Simulation summary

TiTaC (P21/m, No. 11); r2SCAN; formation energy from the elements: -0.70 eV atom⁻¹
Ta3B (P-3m1, No. 164); r2SCAN; formation energy from the elements: -0.20 eV atom⁻¹